- clean Al(111) surface, surface Al atom (bonded to 9 Al, and to 2 O of the adsorbate; 0.1 Å above the adsorbate-free surface's top heavy atom) beside the adsorbed product of the step O2 → O* + O* (O2 dissociates at its O-O bond), coverage 0.91 per nm²: RPBE ΔSCF on r2SCAN+rVV10 geometries (remark: its lab check passed, but had no case like this; the product may have lower forms) core-level Al 2p3/2 binding energy (from the Fermi level, calibrated to one measured line) 73.56 eV, core-level Al 2p3/2 binding-energy shift (relative to the substrate's own line) 0.92 eV
- amorphous Al2O3 with 7.2 OH per nm², surface Al atom (bonded to 3 O, and to O of the adsorbate; 1.5 Å below the adsorbate-free surface's top heavy atom) beside intact adsorbed Ti(OiPr)4, coverage 0.45 per nm²: HSE06 ΔSCF on r2SCAN+rVV10 geometries (remark: its lab check passed, but had no case like this; one small patch, and a learned potential made the glass; the surface is metastable, as it has a lower form; its calibration, in a metal, may not carry over; a bond of the surface opens) core-level Al 2p3/2 binding energy (from the vacuum level of the adsorbate-free surface, calibrated to one measured line) 79.57 eV